formula & space group & functional & remark & ratio of bulk to shear moduli (K/G) & longitudinal sound velocity v$_{L}$ [km s⁻¹] & transverse wave speed c$_{T}$ [km s⁻¹] & Debye velocity [km s⁻¹] & T$_{D}$ [K] & minimum lattice thermal conductivity [W/m-K] \\
\hline
InAs$_{2}$Se$_{6}$ & C2/c & r2SCAN+rVV10 & metallic, and in good metals electrons carry most of the heat & 1.85 & 2.44 & 1.37 & 1.52 & 145 & 0.29 \\